Formula  Symmetry  Case  Functional  Result
CrIrAl2  Fm-3m  (110) surface, 8.5 Å film  BEEF-vdW  electronic density of states near the Fermi level (within about 0.2 eV) 0.363 states/eV per atom; DOS spin polarization near EF 23.60 %; maximum local spin moment 3.242 μB
TaCrGe  -  thin (10-10)-oriented layer, around 12 Å in thickness, indices relative to the ordered structure's axes, outermost Ta exchanged for Nb  HISS  electronic density of states near the Fermi level (within about 0.2 eV) 0.214 states/eV per atom; DOS spin polarization near EF -6.34 %; maximum local spin moment 3.194 μB
ZrNbN  P4/nmm  (100)-oriented surface, 6.6-Å-thick slab  r2SCAN+rVV10  electronic density of states near the Fermi level (within about 0.2 eV) 0.703 states/eV per atom
Hf3Ru2Pd  P4/mmm  -  rev-vdW-DF2  electronic density of states near the Fermi level (within about 0.2 eV) 0.591 states/eV per atom
YWO4  Cmmm  -  TASK  electronic density of states near the Fermi level (within about 0.2 eV) 0.397 states/eV per atom
LaRuCoB2  I-4m2  -  DFT (r2SCAN)  electronic density of states near the Fermi level (within about 0.2 eV) 0.294 states/eV per atom
ZrNbCAs  P-3m1  -  HSE12s  electronic density of states near the Fermi level (within about 0.2 eV) 0.175 states/eV per atom
RuRh  -  thin (10-11)-oriented layer, ~9 Å slab cut parallel to {20-21} of the hexagonal parent structure, with Ni occupying the outermost Rh sites  HISS  electronic density of states near the Fermi level (within about 0.2 eV) 0.726 states/eV per atom
Ti3SiC  -  thin (001)-oriented layer, around 12 Å in thickness, indices relative to the ordered structure's axes, outermost Ti exchanged for Hf  DFT (r2SCAN)  electronic density of states near the Fermi level (within about 0.2 eV) 0.686 states/eV per atom
Y3Cu2  Cmmm  (100)-oriented surface, 8.9-Å-thick slab  optB88-vdW  electronic density of states near the Fermi level (within about 0.2 eV) 1.290 states/eV per atom
LaHfRh2  P4/mmm  (110)-oriented surface, 6.9-Å-thick slab  hybrid DFT (HSE06)  electronic density of states near the Fermi level (within about 0.2 eV) 0.612 states/eV per atom
Ti2Ru  Cmcm  (010) surface, 19.8 Å film  hybrid DFT (HSE06)  electronic density of states near the Fermi level (within about 0.2 eV) 0.706 states/eV per atom
alpha-Sr2CrO4  I4/mmm  (001) surface, 12.6 Å film  DFT-PBEsol  electronic density of states near the Fermi level (within about 0.2 eV) 0.401 states/eV per atom; DOS spin polarization near EF 91.33 %; maximum local spin moment 1.494 μB
NbMoS2Se2  Cm  -  DFT (LDA)  electronic density of states near the Fermi level (within about 0.2 eV) 0.583 states/eV per atom
TaPt  P4/mmm  (101)-oriented surface, 13.8-Å-thick slab  DFT (r2SCAN)  electronic density of states near the Fermi level (within about 0.2 eV) 0.635 states/eV per atom
RuNi4Al5  P4/mmm  -  DFT (r2SCAN)  electronic density of states near the Fermi level (within about 0.2 eV) 0.465 states/eV per atom